- monoclinic TaSn3Te6Se2 in No. 6: r²SCAN+rVV10 calculated band-gap energy 0.00 eV
- CdZn3S4 in Cm: GAM (remark: doubtful: it includes the strain energy of another functional's geometry) E_f -0.61 eV per atom
- tetragonal BaIr2BP in No. 107, neutral Ir vacancy, 25-atom cell, from the pure elements: vdW-DF (remark: doubtful: it includes the strain energy of another functional's geometry) ΔEf 1.81 eV
- rhombohedral Pd2Ni3(10-11) surface in No. 166, 4.5 Å film: vdW-DF2 work function Φ 5.34 eV
- trigonal SnSi5 in No. 156, neutral Sn vacancy (site 1 of 2), 36-atom cell, Sn-rich: MACE-MPA-0 (machine-learned potential) ΔEf 1.08 eV
- Ni3Si in Pm-3m, Pd substituting for Si, 1 in 8: HISS density of states within about 0.4 eV of the Fermi energy 0.264 states/eV per atom, spin polarisation near the Fermi level 13.59 %, total spin moment ms of the cell 6.009 μ_B, largest local magnetic moment (spin contribution) 0.427 μ_B
- cubic V2W in No. 227, neutral vanadium antisite on the W site, 24-atom cell: HSE12s density of states within about 0.4 eV of the Fermi energy 0.386 states/eV per atom
- trigonal TiMoSTe3 in No. 156, neutral S antisite on the Mo site, 54-atom cell: r2SCAN meta-GGA (remark: doubtful) total spin moment ms of the cell 0.284 μ_B, largest local magnetic moment (spin contribution) 0.337 μ_B
- tetragonal RuSn2 in No. 140, Sn-site Mn, 1 in 16: r2SCAN meta-GGA lattice parameter a 6.358 Å, lattice constant c 5.768 Å, average bond length at the dopant site (15 nearest neighbors) 3.203 Å, volume change per atom -0.768 %
- orthorhombic PtAu3 in No. 47: HSE06 hybrid DFT calculated band-gap energy 0.00 eV
- tetragonal Co2ZnGe(110) surface in No. 123, 6.0 Å film: HISS calculated band-gap energy 0.00 eV
- Hf3ScGe4Sb4 in I4mm: PET-OMAD-S (machine-learned potential) polycrystalline transverse sound velocity 2.660 km s⁻¹, Debye temperature from elastic constants 321.1 K
- Sr2Zn7Al in P-4m2, neutral Al interstitial, 30-atom cell: DFT (PBEsol) (remark: doubtful: it relaxed to a cell whose proportions differ from the given one's by over 8%) density of states within about 0.4 eV of the Fermi energy 0.438 states/eV per atom
- trigonal Ag2CrO2(10-10) surface in No. 164, 7.6 Å film: r2SCAN meta-GGA work function Φ 4.63 eV
- orthorhombic Cu5Zn6 in No. 71, neutral Zn antisite on the Cu site (site 2 of 3), 33-atom cell, Cu-rich: r2SCAN meta-GGA ΔEf 0.34 eV
- orthorhombic MnRh6Al5(010) surface in No. 65, 18.9 Å film: HSE12s density of states within about 0.2 eV of the Fermi energy 0.177 states/eV per atom, spin polarisation near the Fermi level -2.24 %, largest local magnetic moment (spin contribution) 4.391 μ_B
- MnFeGa in I4mm, Ni substituting for Fe, 11.1% Ni: DFT (PBEsol) (remark: doubtful) density of states within about 0.4 eV of the Fermi energy 0.813 states/eV per atom, spin polarisation near the Fermi level -0.24 %, total spin moment ms of the cell 0.893 μ_B, largest local magnetic moment (spin contribution) 1.484 μ_B
- orthorhombic Al6As5Sb in No. 25, neutral Al vacancy (site 3 of 4), 72-atom cell, from the pure elements: r²SCAN+D3(BJ) (remark: doubtful) ΔEf 4.45 eV
- Sc3InGaN5 in R3m: HSE06 hybrid DFT calculated largest energy gap near the Fermi level 1.726 eV, calculated HOMO-LUMO gap 1.726 eV
- Nb2CSi in P63/mmc, (11-20) surface, 6.4 Å film: r²SCAN+D3(BJ)+SOC (remark: doubtful: it includes the strain energy of another functional's geometry) specific surface energy 2.88 J/m²
- tetragonal TaFe2Al in No. 123: r2SCAN meta-GGA lattice parameter a 4.116 Å, lattice constant c 2.994 Å
- monoclinic TaSn3S8 in No. 12, two-dimensional (2D) nanosheet, 2 layers: r2SCAN meta-GGA density of states within about 0.2 eV of the Fermi energy 0.142 states/eV per atom
- YAlO3 in Pnma, Ta substituting for Y, 1 in 8: DFT (PBEsol) substitutional energy 6.82 eV
- CuP4 in P21/c, (010) surface, 7.3 Å film: r2SCAN meta-GGA density of states within about 0.2 eV of the Fermi energy 0.315 states/eV per atom
- tetragonal Ti2MnPd9 in No. 123, neutral B in an interstitial position, 48-atom cell, from the pure elements: r2SCAN meta-GGA (remark: doubtful: it includes the strain energy of another functional's geometry) ΔEf 0.07 eV
- hexagonal Zr3In(10-10) surface in No. 194, 10.8 Å film: r²SCAN+D3(BJ)-ATM specific surface energy 1.95 J/m²
- Ti3In in Fm-3m, (110) surface, 9.3 Å film: PBEsol+SOC calculated band-gap energy 0.00 eV
- monoclinic Ca3Cu3Zn8 in No. 12, Zn-site Mg (5-fold site), 1 in 16: HSE06 hybrid DFT substitutional energy 0.29 eV
- rhombohedral La2CoCuO6(11-20) surface in No. 148, 8.2 Å film: r²SCAN+rVV10 (remark: doubtful) electron affinity χ 5.25 eV
- tetragonal BaO2 in I4/mmm, Si substituting for O, 1 in 16: r2SCAN meta-GGA (remark: doubtful) largest local magnetic moment (spin contribution) 0.179 μ_B
- cubic Fr2NaAlCl6 in No. 225: DFT (PBEsol) bulk modulus 23 GPa
- Ga in Cmcm, (110) surface, 15.7 Å film: MACE-MPA-0 (machine-learned potential) specific surface energy 0.45 J/m²; vs measured: Ga (Cmce): mean surface energy 0.77 J/m² (293 K)